La2Ge3Te5Se3S2 [Pmn2_1, #31] / vdW-DF3-opt2 / density: 5.91 g/cm³ / energy above competing phases: 46 meV/atom / states at Fermi level: 0.15 per eV per atom
Pd7AuGe [Imm2, #44] / r²SCAN / density: 12.35 g/cm³ / energy above competing phases: 57 meV/atom / cohesive energy: 4.16 eV/atom / states at Fermi level: 0.90 per eV per atom
Na3BiSe3 [P2_13, #198] / r²SCAN / density: 4.73 g/cm³ / energy above competing phases: 26 meV/atom / cohesive energy: 2.88 eV/atom
ZnNiGe2O6 [R3, #146] / r²SCAN+U / density: 6.22 g/cm³ / energy above competing phases: 40 meV/atom
TiW2O8 [Cm, #8] / r²SCAN+U / density: 6.10 g/cm³ / energy above competing phases: 65 meV/atom
TiTa13C7 [P3, #143] / r²SCAN / density: 14.29 g/cm³ / energy above competing phases: -3 meV/atom / cohesive energy: 8.39 eV/atom / states at Fermi level: 0.149 per eV per atom
Cs2Rb4O [I4/mmm, #139] / r²SCAN / density: 2.11 g/cm³ / energy above competing phases: 36 meV/atom / cohesive energy: 1.49 eV/atom / states at Fermi level: 0.59 per eV per atom
Y2Mo3O12 (yttrium molybdate) [C2/c, #15] / r²SCAN / density: 4.80 g/cm³ / energy above competing phases: -16 meV/atom / cohesive energy: 6.21 eV/atom [measured: Y2Mo3O12 (tetragonal, P-421m): density 4.79 g/cm³]
La2O2(O2) [Immm, #71] / r²SCAN+rVV10 / density: 5.80 g/cm³ / cohesive energy: 6.42 eV/atom
MoB2 (molybdenum diboride) [P6_3/mmc, #194] / r²SCAN / density: 6.84 g/cm³ / cohesive energy: 6.35 eV/atom / states at Fermi level: 0.168 per eV per atom [measured: MoB2 (phase not stated): density 7.78 g/cm³ (X-ray density), cohesive energy 446.1 kcal/mol (derived from the formation enthalpy)]
Na3C4S [Immm] / r²SCAN / density: 2.03 g/cm³ / energy above competing phases: 59 meV/atom / cohesive energy: 5.00 eV/atom / states at Fermi level: 0.19 per eV per atom
Sn2GeRuS4 [Cc, #9] / r²SCAN / density: 5.16 g/cm³ / cohesive energy: 3.93 eV/atom
ZnBe15O16 [P3m1] / r²SCAN / density: 3.32 g/cm³ / energy above competing phases: 41 meV/atom / cohesive energy: 6.10 eV/atom
Ti6AuIn [Pm-3, #200] / r²SCAN / density: 7.24 g/cm³ / energy above competing phases: 15 meV/atom / cohesive energy: 4.52 eV/atom / states at Fermi level: 0.93 per eV per atom
RePN4 [I-4] / r²SCAN / density: 3.97 g/cm³ / cohesive energy: 5.07 eV/atom
HgGa2O4 [Fd-3m] / r²SCAN / density: 8.17 g/cm³ / energy above competing phases: 48 meV/atom / cohesive energy: 4.06 eV/atom